First-principles data

[HSE] Al3 N4 Y1 (No. 8), point defect B_N, ordered alloy, Wyckoff position 2a, neighbors: 2 Al + 2 Y, mean distance 1.99 Å, elemental reservoirs (remark: an unsure finite-size correction; not checked against measurements): formation energy in the +5 charge state with the Fermi level at the valence band maximum = -2.94 eV
[HSE06 ΔSCF on r2SCAN geometries] Ga2O3 (amorphous), O atom (of a hydroxyl; neighbours Ga at 1.88 Å (which has 4 O), Ga at 2.08 Å (5 O); H at 0.977 Å; 0.98 Å from the defect) at interstitial H (charge +1; as a hydroxyl; nearest metals Ga at 2.4 Å, Ga at 2.5 Å, Ga at 2.5 Å, Ga at 2.7 Å and Ga at 2.8 Å) (remark: a learned potential made the glass; without the cell's charged background, about 0.2 eV higher per unit of positive charge): O 1s core-level binding energy shift relative to the O average in the defect-free film = 0.89 eV
[HISS] an O vacancy near the interface of amorphous HfO2 on amorphous InGaZnO4, 2.7 Å into the amorphous InGaZnO4 from interface 1, at a site bonded to 1 Ga + 1 In + 1 Zn, Fermi level at the VBM of amorphous InGaZnO4, against O2 molecules (remark: one site in one model; not checked against measurements): formation energy (q = +1) = 0.25 eV, formation energy (q = 0) = 3.38 eV
[r2SCAN + T-matrix and Boltzmann transport] indium monoarsenide (InAs), point defect Y_In, charge q = 0, n_def = 1×10²⁰ cm⁻³ (remark: this method missed its lab check; the host's gap nearly or wholly closes in this functional): defect contribution to the mean phonon scattering rate at 0.5 THz = 0.25 ns⁻¹, defect contribution to the mean phonon scattering rate at 1 THz = 9.8 ns⁻¹, defect contribution to the mean phonon scattering rate at 1.5 THz = 50 ns⁻¹, defect contribution to the mean phonon scattering rate at 2 THz = 22 ns⁻¹
[rev-vdW-DF2 on r2SCAN+rVV10 geometries] isolated Pd atom on a suspended pristine 1H-MoS2 monolayer (remark: not checked against measurements; the top is a crossing of two electronic states; assumes that the spin changes freely): E_b for penetration through the sheet, from the landing site = 5.55 eV
[LAK] Al-for-Zr substitution in a monoclinic ZrO2(010) stack with TiN(001) electrodes on both sides and 5.5 extra O per nm², 7-fold O-coordinated site in m-ZrO2, 8.4 Å from the electrode's outermost plane at interface 1, 9.2×10¹³ cm⁻² (remark: one site in one model; not checked against measurements): formation energy with E_F pinned to the electrode's Fermi level, against fcc Al and hcp Zr = 2.70 eV
[ωB97M-V//ωB97X-D3(BJ)] gaseous SiF3(Me-amd), name: (N,N'-dimethylacetamidinato)trifluorosilane (remark: not checked against measurements; the ion is at best metastable; a dipole-bound anion wouldn't show in this basis): adiabatic electron affinity (EA_a) = -0.08 eV
[ωB97M-V/C-PCM//B3LYP-D4] Si–N bond-breaking reaction between H2SO4 and Si(NH2)2(OH)-NHSiH3 (silicon nitride in the cluster approximation) under aqueous conditions, associative mechanism, 3 additional explicit waters, preformed etchant complex at 1 mol/L (remark: this method missed its lab check; in ωB97M-V/SMD it lies below a neighboring minimum, so is no barrier from that side): relative Gibbs energy of TS4 (hydrogen transfer, 25 °C, separated reactants taken as zero) = -76.3 kJ/mol
[r2SCAN+rVV10] single Ir atom on freestanding 1H-WSe2 monolayer with two adjacent Se column vacancies (four Se atoms missing) (remark: this method missed its lab check; the top is a crossing of two electronic states): penetration transition-state energy vs. free atom = -6.19 eV, ΔE_TS for passing through the sheet (ref. bulk Ir) = 1.40 eV, transition-state energy for passing through the sheet, relative to an adatom on the pristine sheet = -3.63 eV
[LDA on r2SCAN+rVV10 geometries] freestanding (011)-oriented Hf0.5Zr0.5O2 thin film 8 cation layers thick, cut from the ferroelectric orthorhombic Pca2_1 phase, polar along c, Hf and Zr ordered in alternate layers, after adsorption of 3 HF on each face of the 37 Å² cell (remark: not checked against measurements; sensitive to the arrangement of H): E_vac at the face with positive polarisation charge referenced to E_vac at the face with negative polarisation charge = -1.35 eV
[r²SCAN] elemental rhodium (Rh) (No. 225), relaxed [100] tensile loading at a fixed hydrostatic pressure of 8 GPa, with the pressurized crystal as the stress and strain reference (remark: run without spin, though a magnetic state lies lower at the highest stress; past the first instability in r2SCAN): transverse strain along [010] at 27.5% tensile strain = -6.1 %, transverse strain along [010] at 30% tensile strain = -6.4 %, transverse strain along [010] at 32.5% tensile strain = -6.8 %, transverse strain along [010] at 35% tensile strain = -7.1 %, transverse strain along [010] at 37.5% tensile strain = -7.4 %, transverse strain along [010] at 40% tensile strain = -7.6 %
[transition-state theory on HSE06-D3(BJ)//r2SCAN+rVV10] amorphous SiO2 with 4.1 OH per nm², reaction Ru(tmm)(CO)3 → Ru(tmm)(CO)2* + CO (Ru(tmm)(CO)3 = tricarbonyl(trimethylenemethane)ruthenium) at a full inhibitor layer of 1,3-dimethylimidazol-2-ylidene (bound by IMe + H* → C5H9N2*; 0.7 per nm²), 1.45 nm² cell, gas at 10 Pa (remark: not checked against measurements; one patch of a glass that a learned potential made; the slab has a lower form; with estimated vibrations): log10[k_des(product) (s⁻¹)] at 250 °C = 12.9
[ωB97M-V/SMD//B3LYP-D4 with no outer waters] aqueous conversion of [As(C6H4O2)(OH)4]⁻ (octahedral, singlet, ligand bound by 2 phenolic O) to [AsO2(C6H5O2)(OH)]⁻ (tetrahedral, singlet, ligand bound by 1 phenolic O, protonated at phenolic O), balanced by liquid water; ligand, in any protonation state: catecholate (remark: not checked against measurements): Gibbs energy change under standard-state conditions at 25 °C = 13.8 kJ/mol
[r²SCAN] In4 Lu5 Ni2 (No. 55), unit cell chosen so that c < a < b: unit-cell edge length a = 7.789 Å, b = 17.539 Å, unit cell dimension c = 3.508 Å
[r2SCAN ΔSCF] amorphous oxide with a metal composition of In:Ga:Zn = 5:1:6, O atom (of a hydroxyl; neighbours Zn at 1.98 Å (which has 3 O), In at 2.21 Å (6 O), In at 2.23 Å (6 O); H at 1.015 Å; 1.01 Å from the defect) at an O vacancy holding two H (charge +2; as one H on metal and a hydroxyl; the missing O was bonded to 1 In, 1 Ga and 1 Zn; nearest metals Zn at 1.7 Å, Ga at 2.0 Å, In at 2.8 Å, Zn at 3.3 Å and Zn at 3.3 Å) (remark: a learned potential made the glass; without the cell's charged background, about 0.2 eV higher per unit of positive charge): O 1s core-level binding energy shift relative to the O average in the defect-free film = 1.44 eV
[rev-vdW-DF2] CH3CCH adsorbate on CoSi2(111), Si-terminated (remark: this method missed its lab check on binding energies): Gibbs adsorption energy within the harmonic approximation at 200 °C and 10 Pa = -0.99 eV, Gibbs adsorption energy within the harmonic approximation at 300 °C and 10 Pa = -0.71 eV, Gibbs adsorption energy within the harmonic approximation at 400 °C and 10 Pa = -0.44 eV